Task: estimate the TASK result for BeMg4Se2Te3 (space group Imm2) (remark: doubtful).
Answer: hole effective mass mh* harmonically averaged over directions 0.676 mₑ

Task: estimate the SCAN result for Te2P2Se (space group R-3m) (remark: doubtful: it includes the strain energy of another functional's geometry).
Answer: formation energy from the elements 0.19 eV atom⁻¹